PBEsol on HSE06 geometries predicts that substitutional Ge paired with a Si interstitial in diamond cubic silicon (charge -1, spin 1/2, about Cs symmetry, nucleus: Si with 3 Si at 2.29 to 2.47 Å and 1 Ge at 2.50 Å, part of the defect, 2.5 Å from the atom with the most spin) (remark: probably depends on the cell's size; sensitive to the k-mesh) has a local spin population from Voronoi analysis of 0.088 electrons.
PBEsol on HSE06 geometries predicts that Cl on C's site next to interstitial O in 4H-SiC [P63mc] (4H polytype, charge 0, spin 1/2, on the quasi-cubic site of C, about Cs symmetry, nucleus: Si with 4 C at 1.87 to 1.89 Å, 4.83 Å from the atom with the most spin, mean of 2 alike) has a local spin population from Voronoi analysis of 0.009 electrons.